DFT results

PBEsol gives Pb3SnSe4 in R-3m (under biaxial strain of -3% in the (0001) plane, other dimensions fixed) a lowest optical-branch frequency at the BZ center (negative for an imaginary mode) of 45.54 cm⁻¹.
LDA predicts that GeHf2C3 in P3m1 (remark: doubtful) has an electron effective mass of 0.55 m_0.
PBEsol predicts that ordered Sn0.125Si0.875 in P3m1 (-0.8% axial strain in the [1-100] direction) has an average volume per atom of 21.5 A^3/atom.
r2SCAN predicts that ZrSc3In2Al2 in I4mm has a formation energy per atom of -0.49 eV atom⁻¹.
rVV10 predicts that LaHI2 in R3m has a computed min. direct gap of 2.853 eV.
LDA gives AgBr3 in R-3m (remark: doubtful: it relaxed to a cell whose proportions differ from the given one's by over 8%; without LO-TO splitting) a highest optical phonon frequency at Γ of 184 cm⁻¹.
optB88-vdW predicts that BaAg2Si2 in I4/mmm (biaxially strained by +2% in the (110) plane) has an average volume per atom of 22.5 A^3/atom.
r2SCAN gives ordered Ta0.375Nb0.625 in P4/mmm a formation energy per atom of 0.00 eV atom⁻¹.
WC predicts that Cs2CoS2F in P-3m1 (+0.75% axial strain in the [0001] direction) has a computed band gap of 0.81 eV.
HSE06 gives ZrTi2AlB in P4/mmm an elastic stiffness constant C33 of 336.6 GPa, an elastic stiffness constant C44 of 81.13 GPa, a ν_VRH of 0.193, an aggregate compressional wave velocity VP of 7.881 km s⁻¹, a polycrystalline shear wave velocity of 4.863 km s⁻¹ and a θD from elastic constants of 625.4 K.
PET-OMat-S+D3(BJ) (machine-learned potential) gives Sr3Ca3GeO8 in C2/m (biaxially strained by +3% in the (001) plane) an average volume per atom of 16.1 A^3/atom.
TPSS gives RbK3Na2As2 in P3m1 a computed min. direct gap of 0.262 eV.